DFT results

| Formula | Case | Method | Remark | E_ads (negative for stable adsorption) [eV] |
|---|---|---|---|---|
| AlMe3 adsorbed on amorphous SiO2 with 4.1 Si-CH3 per nm² | coverage 0.69 per nm², intact | CCSD(T)-corrected RPA+rSE//r2SCAN+rVV10 | not checked against measurements; one small patch, and a learned potential made the glass; counts from the monomer, though the vapour can be largely dimers; at best metastable, as a reacted form is lower in r2SCAN+rVV10 | -0.74 |